{"formula": "α-quartz silicon(IV) oxide", "case": "B–Li complex (B_{Si}–Li_{i}), charge 0, C1 but nearly C2 symmetry", "xc": "PBEsol at r2SCAN's lattice", "⟨d(B–O)⟩ over 2 O neighbors of the defect B [Å]": 1.442}